DFT results

compound & symmetry & method & result \\
\hline
cubic Y2TcH6 & No. 225 & r2SCAN meta-GGA & ω_log (r2SCAN) 15.8 meV; intrinsic London penetration depth calculated with r²SCAN 107 nm; coherence length ξ of the defect-free superconductor calculated with the r2SCAN functional 4 nm; r2SCAN superconducting gap anisotropy on the Fermi surface 27 %; λ⟨ω²⟩ (r2SCAN) 1910 meV²; clean-limit depairing current density 199 MA/cm² \\
BaNb4O6 & P4/mmm & r2SCAN meta-GGA & ω_log (r2SCAN) 29.5 meV; product λ⟨ω²⟩ of EPC constant and mean square phonon frequency 352 meV² \\
tetragonal Ti2Nb8Cu & No. 139 & r2SCAN meta-GGA & ω_log (r2SCAN) 13.5 meV; intrinsic London penetration depth calculated with r²SCAN 52 nm; coherence length ξ of the defect-free superconductor calculated with the r2SCAN functional 18 nm; r2SCAN superconducting gap anisotropy on the Fermi surface 30 %; λ⟨ω²⟩ (r2SCAN) 337 meV²; thermodynamic critical field Hc at 0 K 254 mT \\
LaMg2 & P63/mmc & r2SCAN meta-GGA & ω_log (r2SCAN) 8.1 meV; intrinsic London penetration depth calculated with r²SCAN 109 nm; coherence length ξ of the defect-free superconductor calculated with the r2SCAN functional 51 nm; r2SCAN superconducting gap anisotropy on the Fermi surface 23 %; λ⟨ω²⟩ (r2SCAN) 113 meV² \\
Rh2BiAs & Pmn21 & r2SCAN meta-GGA & ω_log (r2SCAN) 10.6 meV; intrinsic London penetration depth calculated with r²SCAN 81 nm; coherence length ξ of the defect-free superconductor calculated with the r2SCAN functional 253 nm; r2SCAN superconducting gap anisotropy on the Fermi surface 54 %; λ⟨ω²⟩ (r2SCAN) 100 meV² \\
cubic NaCaPtH6 & No. 216 & r2SCAN meta-GGA & ω_log (r2SCAN) 67.3 meV; intrinsic London penetration depth calculated with r²SCAN 70 nm; coherence length ξ of the defect-free superconductor calculated with the r2SCAN functional 437 nm; r2SCAN superconducting gap anisotropy on the Fermi surface 14 %; λ⟨ω²⟩ (r2SCAN) 6177 meV² \\
cubic BaRhH8 & No. 225 & r2SCAN meta-GGA & ω_log (r2SCAN) 41.3 meV; intrinsic London penetration depth calculated with r²SCAN 76 nm; coherence length ξ of the defect-free superconductor calculated with the r2SCAN functional 7 nm; r2SCAN superconducting gap anisotropy on the Fermi surface 23 %; λ⟨ω²⟩ (r2SCAN) 11954 meV² \\
trigonal Ag3O & No. 162 & r2SCAN meta-GGA & ω_log (r2SCAN) 16.0 meV; λ⟨ω²⟩ (r2SCAN) 88 meV² \\
monoclinic RuRhAs2 & No. 11 & r2SCAN meta-GGA & ω_log (r2SCAN) 10.6 meV; intrinsic London penetration depth calculated with r²SCAN 73 nm; coherence length ξ of the defect-free superconductor calculated with the r2SCAN functional 612 nm; r2SCAN superconducting gap anisotropy on the Fermi surface 122 %; λ⟨ω²⟩ (r2SCAN) 102 meV² \\
trigonal Zr7NbGa4 & No. 164 & r2SCAN meta-GGA & ω_log (r2SCAN) 14.6 meV; intrinsic London penetration depth calculated with r²SCAN 70 nm; coherence length ξ of the defect-free superconductor calculated with the r2SCAN functional 348 nm; r2SCAN superconducting gap anisotropy on the Fermi surface 54 %; λ⟨ω²⟩ (r2SCAN) 133 meV² \\
tetragonal CoCuBe2 & No. 139 & r2SCAN meta-GGA & ω_log (r2SCAN) 29.1 meV; λ⟨ω²⟩ (r2SCAN) 389 meV² \\
cubic Ac4Bi3Po & No. 221 & r2SCAN meta-GGA & ω_log (r2SCAN) 8.9 meV; λ⟨ω²⟩ (r2SCAN) 18 meV² \\
tetragonal Pd2AgAu & No. 139 & r2SCAN meta-GGA & ω_log (r2SCAN) 10.9 meV; product λ⟨ω²⟩ of EPC constant and mean square phonon frequency 23 meV² \\
orthorhombic Nb2W & No. 67 & r2SCAN meta-GGA & ω_log (r2SCAN) 14.7 meV; intrinsic London penetration depth calculated with r²SCAN 38 nm; coherence length ξ of the defect-free superconductor calculated with the r2SCAN functional 40 nm; r2SCAN superconducting gap anisotropy on the Fermi surface 54 %; λ⟨ω²⟩ (r2SCAN) 314 meV² \\
orthorhombic Ba3SrPb3Si & No. 44 & r2SCAN meta-GGA & ω_log (r2SCAN) 8.3 meV; product λ⟨ω²⟩ of EPC constant and mean square phonon frequency 26 meV² \\
trigonal Ti6In2H & No. 164 & r2SCAN meta-GGA & ω_log (r2SCAN) 17.6 meV; intrinsic London penetration depth calculated with r²SCAN 111 nm; superconducting coherence length in the clean limit 77 nm; r2SCAN superconducting gap anisotropy on the Fermi surface 56 %; λ⟨ω²⟩ (r2SCAN) 403 meV² \\